Crystal  Case  Method  Remark  Trap level E_t(+2/+1) referenced to E_V of orthorhombic HfO2 [eV]  Trap level E_t(+1/0) referenced to E_V of orthorhombic HfO2 [eV]  Trap level E_t(0/-1) referenced to E_V of orthorhombic HfO2 [eV]  Trap level E_t(-1/-2) referenced to E_V of orthorhombic HfO2 [eV]
O vacancy with 2 N in place of 2 O beside it near the interface of orthorhombic HfO2(100) on amorphous SiO2  0.3 Å into the orthorhombic HfO2 from interface 1  HSE06  one site in one model; a metastable level; the defect moves or rebonds away from this site; includes a wider rearrangement of the stack; this method missed its lab check  1.85  1.70  5.84  4.65